{"formula": "Bi4I4SSe3", "sg": "Pm", "xc": "PBEsol+D3(BJ)", "remark": "doubtful: it includes the strain energy of another functional's geometry", "formation enthalpy [eV per atom]": -0.71}
{"formula": "HfN5Nb2Ta2", "sg": "R3m", "xc": "r²SCAN", "computed VBM–CBM gap [eV]": 0.00}
{"formula": "Al2GaIn3Sb6", "sg": "Cm", "case": "under biaxial strain of +0.8% in the (100) plane", "xc": "PBEsol", "maximum first-shell Ga–neighbour separation r_max [Å]": 2.722, "out-of-plane strain ε_⊥ for the (100) orientation [%]": -0.520}
{"formula": "AsBiGaIn", "sg": "R3m", "xc": "PET-OMAD-S (machine-learned potential)", "remark": "without LO-TO splitting", "top zone-centre optical mode [cm⁻¹]": 228}
{"formula": "HfO6PbSr2", "sg": "P4/mmm", "xc": "HSE06", "computed VBM–CBM gap [eV]": 1.70}
{"formula": "BInZr2", "sg": "P6_3/mmc", "xc": "r²SCAN", "cell volume per atom [Å^3/atom]": 19.8}
{"formula": "CNNbZr", "sg": "P4/mmm", "case": "under biaxial strain of +1.2% in the (001) plane", "xc": "LDA", "density of states within about 0.2 eV of the Fermi energy [states/eV per atom]": 0.364, "average v_F [10⁵ m/s]": 7.823}
{"formula": "ZnSnO3", "sg": "C2/m", "case": "+3% uniaxial strain along [001]", "xc": "MACE-MPA-0 (machine-learned potential)", "energy relative to the unstrained structure [meV atom⁻¹]": 3.875, "σ_uniaxial (tensile > 0) [GPa]": 3.297}
{"formula": "AlAs6Ga5", "sg": "P31m", "xc": "PBEsol", "D_calc [g cm⁻³]": 5.023, "⟨d_NN⟩ [Å]": 2.450, "lattice constant a [Å]": 6.918, "c lattice constant [Å]": 6.583, "mean As-site bond distance (CN = 4) [Å]": 2.453}
{"formula": "Ba2O6SnTi", "sg": "P4/mmm", "case": "under biaxial strain of +2% in the (110) plane", "xc": "r²SCAN", "remark": "doubtful", "hole eff. mass (directional harmonic avg.) [m₀]": 1.206}
{"formula": "SrHfO3", "sg": "Pnma", "xc": "MACE-MPA-0 (machine-learned potential)", "energy per atom referenced to the P4/mbm structure [meV atom⁻¹]": -13.72}
{"formula": "WSe2", "sg": "P63/mmc", "case": "on the lattice of WS2", "xc": "optB88-vdW", "electron effective mass m* [m₀]": 0.37}